We ran DD-RSH-CAM on KAlS<sub>2</sub> in No. 5 and found that its computed width of the largest electronic gap close to E<sub>F</sub> is 5.998 eV and its computed E<sub>gap</sub> (HOMO-LUMO) is 5.998 eV.

We ran DFT-HSE06 on Cs<sub>2</sub>SrSn<sub>2</sub>Se<sub>4</sub> in No. 12 and found that its separation of the closest pair of atoms is 2.625 Å.

When ordered Ag<sub>8</sub>Si<sub>0.5</sub>Ge<sub>0.5</sub> in No. 12 is calculated with DFT-PBEsol, the Hill shear modulus is 25.33 GPa, the isotropic Young's modulus in the Voigt–Reuss–Hill (VRH) scheme is 70.90 GPa, the highest phonon frequency at q = 0 for the cell used in the calculation is 180.9 cm⁻¹, the energy relative to the composition-weighted average of Ag<sub>8</sub>Ge and Ag<sub>8</sub>Si in their I4/mmm forms is 0.271 meV per atom, the isotropic Poisson ratio (VRH) is 0.400 and the polycrystalline longitudinal sound velocity is 3.856 km s⁻¹.

We ran BLYP on Ni<sub>4</sub>CoAu<sub>2</sub>In<sub>3</sub> in No. 6 and found that its density of states within about 0.4 eV of the Fermi energy is 0.874 states/eV per atom, its spin polarization P close to the Fermi level is -34.90 % and its largest atomic spin magnetic moment is 1.631 μ_B.

We ran SCAN+rVV10 on the (100) surface of FrNa2AsS4 in I-42m (7.2 Å film) and found that its ionization potential is 5.7 eV.

We ran DFT-r2SCAN on the neutral Li vacancy (V<sub>Li</sub>) in lithium iodate in No. 143 (30-site supercell) and found that its average outward breathing displacement of the defect's nearest neighbours is 0.150 Å and its largest displacement magnitude among host-lattice atoms is 0.450 Å.

We ran DFT-PBEsol on the (010) surface of MgCdZnTe3 in Cm (4.5 Å film) and found that its ionization potential is 5.6 eV.

When ordered In<sub>0.125</sub>Ga<sub>0.875</sub>Te<sub>0.25</sub>Se<sub>0.75</sub> in No. 156 is calculated with r²SCAN+D3(BJ), the unit-cell parameter a is 3.862 Å and the lattice parameter c is 32.93 Å.

When Fe5Ir4 in I4/mmm is calculated with DFT-PBEsol (remark: not the ground state), the bulk modulus K is 239 GPa.

We ran DFT-PBEsol on Nb<sub>4</sub>NiPt<sub>3</sub>Si<sub>8</sub> in No. 121 and found that its density of states within about 0.4 eV of the Fermi energy is 0.486 states/eV per atom and its energy relative to the composition-weighted average of NbNiSi<sub>2</sub> and NbPtSi<sub>2</sub> in their P4/nmm forms is -3.865 meV per atom.

When a Hf atom occupying a Ti lattice site (Hf<sub>Ti</sub>) (14-fold site) in ordered TiFe<sub>2</sub>Al<sub>0.5</sub>Ga<sub>0.5</sub> in No. 51 (with 12.5% hafnium) is calculated with DFT-PBEsol, the density of states within about 0.4 eV of the Fermi energy is 1.092 states/eV per atom, the spin polarization P close to the Fermi level is -32.03 %, the total magnetic moment per cell is 4.355 μ_B and the largest atomic spin magnetic moment is 0.475 μ_B.

We ran DFT-HSE06 on ZrCuGaGe in No. 129 and found that its density of states within about 0.4 eV of the Fermi energy is 0.404 states/eV per atom.

We ran DFT-PBEsol on Sr<sub>6</sub>Sb<sub>3</sub>O<sub>2</sub> in No. 139 and found that its elastic tensor component C<sub>33</sub> is 77.51 GPa, its elastic tensor component C<sub>44</sub> is 18.39 GPa, its isotropic Poisson ratio (VRH) is 0.289, its polycrystalline longitudinal sound velocity is 3.870 km s⁻¹, its speed of sound (shear waves, polycrystal) is 2.109 km s⁻¹ and its Debye characteristic temperature from elastic data is 227.4 K.

We ran DFT-r2SCAN on a Be atom occupying a Ga lattice site (Be<sub>Ga</sub>) (site 2 of 3) in Ga<sub>6</sub>SbAs<sub>5</sub> in No. 157 (sublattice concentration 1/18) and found that its unit-cell parameter a is 6.972 Å, its lattice parameter c is 6.642 Å, its ⟨d<sub>NN</sub>⟩ (dopant site, 4-fold coordination) is 2.312 Å and its relative variation of the volume per atom is -1.612 %.

We ran rev-vdW-DF2 on a neutral W antisite on the Se site (W<sub>Se</sub>) (site 5 of 6) in TaW<sub>3</sub>S<sub>2</sub>Se<sub>6</sub> in No. 6 (relative to the pure elements, supercell of 24 atoms) and found that its defect formation enthalpy ΔH<sub>f</sub> is 5.4 eV.

When Mn<sub>2</sub>Rh<sub>9</sub>Cu in No. 123 is calculated with DFT-r2SCAN, the unit-cell parameter a is 3.785 Å and the lattice parameter c is 11.39 Å.